DFT results

| formula | symmetry | method | result | experiment |
|---|---|---|---|---|
| tetragonal GaSbO$_4$ (gallium antimonate) | I4$_1$md | G0W0@r2SCAN | calculated band gap by G0W0 3.50 eV | - |
| orthorhombic dicobalt phosphide (210) surface | - | r²SCAN | adsorption energy of whole H2O in r2SCAN -0.50 eV | - |
| rhombohedral CdIn$_4$As$_4$Se | R3m | r2SCAN+rVV10 | volume 28.2 Å³/atom | - |
| hexagonal nickel monotelluride | - | r²SCAN | formation energy -0.15 eV/atom | formation enthalpy -8.52 kcal/mol (NiAs type, 298 K) |
| rhombohedral Hf$_2$W$_3$Al (11$\bar{2}$6) surface | R$\bar{3}$m | r²SCAN | work function 4.01 eV | - |
| tetragonal BaB$_2$S | P4/nmm | HSE06 | calculated least direct gap 0.92 eV | - |
| orthorhombic Tl$_2$Zn$_3$S$_4$ | C222 | r²SCAN | calculated least direct gap 1.95 eV | - |
| monoclinic SbAsOSeS | P2$_1$/c | r2SCAN+D4 | volume 22.3 Å³/atom | - |
| orthorhombic Ba$_2$Nb$_2$TeO$_{10}$ | Pbca | r²SCAN | formation energy -2.69 eV/atom | - |
| monoclinic CoRuTe$_4$ | P2$_1$/c | r²SCAN | volume 22.1 Å³/atom | - |
| tetragonal Zn$_2$SnSiP$_4$ | I$\bar{4}$ | HSE06 | calculated least direct gap 2.17 eV; calculated band gap with spin-orbit coupling 1.92 eV | - |
| triclinic Tl$_8$Al$_4$Si$_2$Te$_3$Se$_{11}$ | P1 | r2SCAN+rVV10 | bulk modulus 21 GPa | - |